Computed values

With r²SCAN+rVV10, we obtain for C$_{18}$H$_{26}$N$_{4}$O$_{12}$Zn (#2) a shortest H–O bond length of 0.98 angstrom, a shortest N–H bond length of 1.04 angstrom, a shortest H–C bond length of 1.08 angstrom, a shortest C–O bond length of 1.24 angstrom, a shortest N–C bond length of 1.33 angstrom and a shortest C–C bond length of 1.38 angstrom.

Calculations on Zr$_{2}$FeCo (#123) with r2SCAN yield a volume per atom of 16 Å3/atom.

With r2SCAN, we obtain for Ca2MnNi4As3 (P-4m2) a total magnetic moment per atom of 0.0 Bohr magnetons per atom.

Calculations on BaAu$_{2}$As$_{2}$ (#12) with r2SCAN yield an ε$_{1}$ at 633 nm of 6.9 and an imaginary part of the dielectric function at 633 nm of 9.7.

Calculations on NiIrCuSn (F-43m) with HSE06 yield a computed band gap of 0.0 eV.

With r2SCAN, we obtain for Pt$_{2}$CuGa$_{3}$ (#167) an abs. cross section per particle volume (small sphere in water, 400–700 nm) of 18 μm²/μm³ and an abs. cross section per particle volume (small sphere in water, 700–1350 nm) of 5.1 μm²/μm³.

With r2SCAN, we obtain for cuspidine-type Gd$_{4}$Ga$_{2}$O$_{9}$ a Pugh's ratio B/G of 1.93, a longitudinal sound velocity of 5.33 km/s, a shear wave velocity of 2.95 km/s, a Debye sound velocity v$_{D}$ of 3.29 km/s, a Debye temperature T$_{D}$ of 401 K and a minimum lattice thermal conductivity of 1.1 W/mK.

Calculations on Cu$_{5}$Ge$_{2}$ (#63) with r2SCAN yield an ε$_{2}$^inter(0.5 eV) of 139, an ε$_{2}$^inter(0.75 eV) of 65, an ε$_{2}$^inter(1 eV) of 29, an ε$_{2}$^inter(1.25 eV) of 15, an ε$_{2}$^inter(1.5 eV) of 10 and an ε$_{2}$^inter(2 eV) of 6.9.